DFT results

Q: What does r²SCAN give for monoclinic Ni2Pt4Al2H (space group Pm, No. 6)?
A: The volume is 12 Å³ per atom.

Q: What does r2SCAN+rVV10 give for Hf4Rh4Hg3 (space group I4mm)?
A: The largest atomic moment is 0.23 μB, the magnetisation is 0.03 T, the size of the spin polarisation at Fermi level is 2 % and the lead of parallel spins over the best other order is 11 meV per magnetic atom.

Q: What does r²SCAN give for hexagonal Ca2Fe12P7 (space group P-6, No. 174)?
A: The energy of formation is -0.5 eV per atom.

Task: estimate the r²SCAN result for CdSnP2S6 (space group P-31c).
Answer: density 3.29 g/cm³, energy above competing phases 39 meV/atom and cohesive energy 3.32 eV/atom